Calculated properties

| Crystal | Case | Functional | Remark | Thermodynamic threshold (T = 0 K) [eV] |
|---|---|---|---|---|
| gas-phase DEA channel CH$_{2}$(SiCl$_{3}$)$_{2}$ + e⁻ → SiCl$_{3}$CH$_{2}$ + SiCl$_{3}$⁻ | parent molecule: bis(trichlorosilyl)methane | CCSD(T)//ωB97X-D3(BJ) | not checked against measurements | 1.07 |